Calculated properties

At the LDA level, GeBi2Se4 (R-3m, rhombohedral) (remark: doubtful: it includes the strain energy of another functional's geometry) shows an E_f of -0.11 eV atom⁻¹.